r²SCAN gives monoclinic CaSiF₆·2H₂O (P2₁/c) a C44 of 30.5 GPa, a C55 of 23.7 GPa, a C66 of 17.1 GPa, a C15 of 1.9 GPa, a C25 of 2.2 GPa and a C35 of 4.3 GPa.